Calculated properties

Compound & Symmetry & System & Theory & Remark & Result & measured \\
\hline
magnesium zinc oxide (Mg5ZnO6) & P-6m2 & +2% biaxial strain in the (11-20) plane, other dimensions held & HSE06+BSE & - & binding energy E_b of the lowest-energy direct exciton 0.770 eV; energy of the first bright exciton 3.617 eV; n at 589 nm including e–h interaction 1.796 & - \\
ilmenite-type TiZnO3 & R-3 & - & G0W0+BSE & - & binding energy E_b of the lowest-energy direct exciton 0.536 eV; energy of the first bright exciton 4.885 eV; n at 589 nm including e–h interaction 2.236 & - \\
BiCaO2Cl & Cmcm & on the lattice of PbBiO2Cl & HSE06+BSE & - & binding energy E_b of the lowest-energy direct exciton 0.831 eV; n at 589 nm including e–h interaction 2.164 & - \\
TlAsF6 & R-3 & +1.5% biaxial strain in the (11-20) plane & G0W0+BSE & - & binding energy E_b of the lowest-energy direct exciton 2.588 eV; energy of the first bright exciton 7.121 eV; n at 589 nm including e–h interaction 1.577 & - \\
KClF6 & R-3 & - & HSE06+BSE & - & binding energy E_b of the lowest-energy direct exciton 2.798 eV; energy of the first bright exciton 2.560 eV & - \\
SnSiO3 & R-3 & - & G0W0+BSE & - & binding energy E_b of the lowest-energy direct exciton 0.465 eV; energy of the first bright exciton 4.386 eV; n at 589 nm including e–h interaction 2.069 & - \\
lutetium niobium oxide (LuNbO4) & Cmcm & - & HSE06+BSE & doubtful & binding energy E_b of the lowest-energy direct exciton 1.088 eV; energy of the first bright exciton 4.867 eV; n at 589 nm including e–h interaction 2.003 & - \\
Sc2O2S & P-3m1 & - & G0W0+BSE & - & binding energy E_b of the lowest-energy direct exciton 0.331 eV; n at 589 nm including e–h interaction 2.378 & - \\
RbB2NbO6 & R-3 & - & G0W0+BSE & - & binding energy E_b of the lowest-energy direct exciton 1.207 eV; n at 589 nm including e–h interaction 1.871 & RbB2NbO6 (phase not stated): refractive index 1.777 (at 589 nm, middle principal value) \\
CsCuC2 & P42/mmc & +1.5% uniaxial strain along [110] & HSE06+BSE & - & binding energy E_b of the lowest-energy direct exciton 0.712 eV & - \\
Hf2TiGeO8 & C222 & on the lattice of Hf2SnGeO8 & G0W0+BSE & - & binding energy E_b of the lowest-energy direct exciton 0.899 eV; energy of the first bright exciton 4.272 eV; n at 589 nm including e–h interaction 2.149 & - \\
scheelite-type MoSrO4 & I4_1/a & +1.5% biaxial strain in the (001) plane & HSE06+BSE & - & binding energy E_b of the lowest-energy direct exciton 1.777 eV; energy of the first bright exciton 3.813 eV; n at 589 nm including e–h interaction 2.014 & unstrained MoSrO4 (I41/a): refractive index 1.91 (at 589 nm) \\
cristobalite-type PNO & I2_12_12_1 & - & HSE06+BSE & - & binding energy E_b of the lowest-energy direct exciton 0.994 eV; energy of the first bright exciton 6.220 eV; n at 589 nm including e–h interaction 1.859 & - \\
CaSnAs2O8 & C2/m & - & HSE06+BSE & - & binding energy E_b of the lowest-energy direct exciton 0.713 eV; energy of the first bright exciton 3.734 eV; n at 589 nm including e–h interaction 1.816 & - \\
AgTl2GaF6 & P-3m1 & - & HSE06+BSE & - & binding energy E_b of the lowest-energy direct exciton 2.145 eV; n at 589 nm including e–h interaction 1.836 & - \\
thallium cadmium bismuth chloride (TlCdBiCl6) & P312 & - & G0W0+BSE & - & binding energy E_b of the lowest-energy direct exciton 0.825 eV; energy of the first bright exciton 4.387 eV; n at 589 nm including e–h interaction 2.047 & - \\